Calculated properties

r²SCAN gives a neutral vacancy on the In sublattice (V$_{\mathrm{In}}$) (site 2 of 7) in In$_7$GaAs$_6$Sb$_2$ (No. 6) (32-atom supercell) an average nearest-neighbor outward relaxation at the defect site of -0.391 Å and a maximum host-atom displacement of 0.475 Å. r²SCAN gives a neutral vacancy on the Sc sublattice (V$_{\mathrm{Sc}}$) in ScGaAlN$_3$ (No. 36) (24-atom supercell) an average nearest-neighbor outward relaxation at the defect site of 0.189 Å and a maximum host-atom displacement of 0.548 Å. r²SCAN predicts that a neutral vacancy on the Nb sublattice (V$_{\mathrm{Nb}}$) (14-fold site) in Nb$_8$Mn (No. 139) (27-atom supercell) has an average nearest-neighbor outward relaxation at the defect site of -0.032 Å and a maximum host-atom displacement of 0.168 Å. r²SCAN predicts that a neutral Ti vacancy in CaTi2Ga4 (I4/mmm) (28-atom cell) has an average nearest-neighbor outward relaxation at the defect site of 0.001 Å and a maximum host-atom displacement of 0.067 Å. r²SCAN gives a neutral vacancy on the S sublattice (V$_{\mathrm{S}}$) in In$_6$Se$_3$S$_2$ (No. 12) (33-atom supercell) an average nearest-neighbor outward relaxation at the defect site of -0.289 Å and a maximum host-atom displacement of 0.504 Å. r²SCAN predicts that a neutral vacancy on the Ta sublattice (V$_{\mathrm{Ta}}$) (next to 2 Mo, 2 Ta and 4 W) in Ta$_3$W$_3$Mo$_2$ (No. 38) (32-atom supercell) has an average nearest-neighbor outward relaxation at the defect site of -0.067 Å and a maximum host-atom displacement of 0.123 Å. r²SCAN gives neutral Ge on the Sn site (Ge$_{\mathrm{Sn}}$) (site 1 of 5) in Sn$_5$Ge$_8$C (No. 8) (42-atom supercell) an average nearest-neighbor outward relaxation at the defect site of -0.162 Å and a maximum host-atom displacement of 0.169 Å. r²SCAN gives neutral Au on the Sn site (Au$_{\mathrm{Sn}}$) (4-fold site) in Sr$_2$Au$_4$AgSn$_3$ (No. 115) (30-atom supercell) an average nearest-neighbor outward relaxation at the defect site of 0.066 Å and a maximum host-atom displacement of 0.113 Å. r2SCAN+D3(BJ) predicts that a neutral vacancy on the Zr sublattice (V$_{\mathrm{Zr}}$) (next to 6 S) in Hf$_3$Zr$_2$S$_6$Se$_4$ (No. 156) (45-atom supercell) has an average nearest-neighbor outward relaxation at the defect site of -0.223 Å and a maximum host-atom displacement of 1.032 Å. r²SCAN gives a neutral B vacancy (next to 4 P) in Al3B3P4As2 (P3m1) (48-atom cell) an average nearest-neighbor outward relaxation at the defect site of 0.027 Å and a maximum host-atom displacement of 0.449 Å. r²SCAN predicts that a neutral vacancy on the P sublattice (V$_{\mathrm{P}}$) (6-fold site) in Cs$_3$RbAu$_2$P$_2$ (No. 6) (32-atom supercell) has an average nearest-neighbor outward relaxation at the defect site of -0.126 Å and a maximum host-atom displacement of 0.363 Å. r²SCAN predicts that a neutral Sn vacancy in SnSi2Ge3 (Cc) (36-atom cell) has an average nearest-neighbor outward relaxation at the defect site of -0.228 Å and a maximum host-atom displacement of 0.513 Å. r²SCAN gives a neutral vacancy on the Ti sublattice (V$_{\mathrm{Ti}}$) in TiAl (No. 141) (36-atom supercell) an average nearest-neighbor outward relaxation at the defect site of -0.015 Å and a maximum host-atom displacement of 0.150 Å. r²SCAN predicts that a neutral Au vacancy (4-fold site) in LaAu2Ge2 (P4/nmm) (30-atom cell) has an average nearest-neighbor outward relaxation at the defect site of -0.033 Å and a maximum host-atom displacement of 0.107 Å. r²SCAN predicts that a neutral vacancy on the Cs sublattice (V$_{\mathrm{Cs}}$) in cubic CsFeF$_3$ (35-atom supercell) has an average nearest-neighbor outward relaxation at the defect site of 0.000 Å and a maximum host-atom displacement of 0.098 Å. HSE predicts that a neutral Te-on-Se antisite in K2Li2SeTe (P4mm) (48-atom cell) has an average nearest-neighbor outward relaxation at the defect site of 0.124 Å and a maximum host-atom displacement of 0.129 Å. r²SCAN predicts that a neutral Ni vacancy (next to 10 Ni and 2 Ti) in TiNi7 (Fm-3m) (32-atom cell) has an average nearest-neighbor outward relaxation at the defect site of -0.033 Å and a maximum host-atom displacement of 0.160 Å. r²SCAN predicts that neutral Y on the Te site (Y$_{\mathrm{Te}}$) in CaYTeSe (No. 160) (28-atom supercell) has an average nearest-neighbor outward relaxation at the defect site of 0.000 Å and a maximum host-atom displacement of 0.392 Å. r²SCAN gives a neutral Nb-on-Ti antisite in Ti2Ta5Nb (I4/mmm) (32-atom cell) an average nearest-neighbor outward relaxation at the defect site of -0.017 Å and a maximum host-atom displacement of 0.041 Å. r²SCAN gives neutral Hf on the Zn site (Hf$_{\mathrm{Zn}}$) in HfNi$_2$ZnAl$_4$ (No. 139) (32-atom supercell) an average nearest-neighbor outward relaxation at the defect site of 0.047 Å and a maximum host-atom displacement of 0.136 Å. r²SCAN gives a neutral vacancy on the Zn sublattice (V$_{\mathrm{Zn}}$) in Hg$_3$ZnS$_2$Se$_2$ (No. 25) (32-atom supercell) an average nearest-neighbor outward relaxation at the defect site of -0.056 Å and a maximum host-atom displacement of 0.235 Å. r²SCAN predicts that a neutral Sb-on-Al antisite (site 4 of 6) in GaAl6As6Sb (R3m) (42-atom cell) has an average nearest-neighbor outward relaxation at the defect site of 0.290 Å and a maximum host-atom displacement of 0.298 Å. r²SCAN predicts that a neutral vacancy on the Co sublattice (V$_{\mathrm{Co}}$) in Mo$_2$CoNi (No. 123) (32-atom supercell) has an average nearest-neighbor outward relaxation at the defect site of -0.009 Å and a maximum host-atom displacement of 0.083 Å. r²SCAN gives a neutral vacancy on the Co sublattice (V$_{\mathrm{Co}}$) (9-fold site) in Hf$_2$Co$_{12}$Si$_7$ (No. 174) (42-atom supercell) (remark: doubtful: the cells may be in different spin or electronic states, so their differences needn't come from the stated change) an average nearest-neighbor outward relaxation at the defect site of -0.032 Å and a maximum host-atom displacement of 0.197 Å. r2SCAN+D3(BJ) gives a neutral Bi-on-Se antisite (6-fold site) in Bi2Sb2Se3Te3 (C2/m) (30-atom cell) an average nearest-neighbor outward relaxation at the defect site of 0.064 Å and a maximum host-atom displacement of 0.132 Å. r²SCAN predicts that neutral Cd on the Zn site (Cd$_{\mathrm{Zn}}$) (site 3 of 5) in Cd$_3$Zn$_5$S$_5$Se$_3$ (No. 8) (32-atom supercell) has an average nearest-neighbor outward relaxation at the defect site of 0.142 Å and a maximum host-atom displacement of 0.165 Å. r²SCAN predicts that a neutral vacancy on the Mn sublattice (V$_{\mathrm{Mn}}$) in Mn$_2$Cr$_3$AlS$_8$ (No. 166) (28-atom supercell) has an average nearest-neighbor outward relaxation at the defect site of 0.019 Å and a maximum host-atom displacement of 0.043 Å. GGA-PBEsol predicts that a neutral vacancy on the Sr sublattice (V$_{\mathrm{Sr}}$) in SrCrNiP$_2$ (No. 119) (25-atom supercell) has an average nearest-neighbor outward relaxation at the defect site of -0.021 Å and a maximum host-atom displacement of 0.131 Å. HSE gives a neutral vacancy on the Te sublattice (V$_{\mathrm{Te}}$) in ZnAl$_2$Se$_3$Te (No. 1) (35-atom supercell) an average nearest-neighbor outward relaxation at the defect site of -0.151 Å and a maximum host-atom displacement of 0.683 Å. r²SCAN predicts that a neutral vacancy on the O sublattice (V$_{\mathrm{O}}$) (4-fold site) in RbFeS$_2$O$_8$ (No. 147) (36-atom supercell) (remark: not the ground state) has an average nearest-neighbor outward relaxation at the defect site of -0.093 Å and a maximum host-atom displacement of 0.102 Å. GGA-PBEsol predicts that a neutral vacancy on the B sublattice (V$_{\mathrm{B}}$) (site 1 of 2) in Ca$_4$PrB$_3$O$_{10}$ (No. 8) (36-atom supercell) has an average nearest-neighbor outward relaxation at the defect site of -0.056 Å and a maximum host-atom displacement of 0.647 Å. GGA-PBEsol gives a neutral vacancy on the In sublattice (V$_{\mathrm{In}}$) in Y$_2$InAlN$_4$ (No. 6) (32-atom supercell) an average nearest-neighbor outward relaxation at the defect site of 0.195 Å and a maximum host-atom displacement of 0.428 Å.